First-principles data

When gaseous HfMe(OMe) (name: methoxo(methyl)hafnium) is calculated with ωB97M-V//ωB97X-D3(BJ), the Hf 6s share of the orbital emptied by vertical ionization is 58 %, the Hf 5d share of the orbital emptied by vertical ionization is 31 %, the share of the orbital emptied by vertical ionization that lies outside the free atoms' occupied shells is 5 % and the root-mean-square radius of the orbital emptied by vertical ionization is 1.9 Å.
We ran ωB97M-V//ωB97X-D3(BJ) on gaseous HfMe(NMe2) (name: (dimethylamido)(methyl)hafnium) (remark: the spin-orbit correction may lower a closed shell slightly too much) and found that its Hf 6s share of the orbital emptied by vertical ionization is 54 %, its Hf 5d share of the orbital emptied by vertical ionization is 37 %, its share of the orbital emptied by vertical ionization that lies outside the free atoms' occupied shells is 5 % and its root-mean-square radius of the orbital emptied by vertical ionization is 1.9 Å.